Rb₂Mn₃S₄ in Ibam / r2SCAN+rVV10 / elastic constant C11: 60.6 GPa / elastic constant C12: 22.7 GPa / elastic constant C13: 16.0 GPa / elastic constant C22: 59.5 GPa / elastic constant C23: 21.4 GPa / elastic constant C33: 52.6 GPa
CoMn₂O₆ in C2/m / r2SCAN+U+rVV10 / elastic constant C46: 59.7 GPa
C₂H₈Cl₂CoN₄S₂ in Cc / r2SCAN+rVV10 / elastic constant C44: 5.8 GPa / elastic constant C55: 8.9 GPa / elastic constant C66: 7.9 GPa / elastic constant C15: 3.7 GPa / elastic constant C25: -0.8 GPa / elastic constant C35: 3.7 GPa
BaMg₅Si₂ in Immm / DFT-r2SCAN / elastic constant C11: 92.8 GPa / elastic constant C12: 19.7 GPa / elastic constant C13: 24.4 GPa / elastic constant C22: 103 GPa / elastic constant C23: 18.1 GPa / elastic constant C33: 93.1 GPa